Simulation summary

PBEsol predicts that Pb2AlGaMn2 [P4mm, no. 99] has a formation energy of 0.13 eV per atom.
r2SCAN+D3(BJ) gives an ultrathin sheet of Bi2Sb2STe5 a computed band gap of 0.97 eV.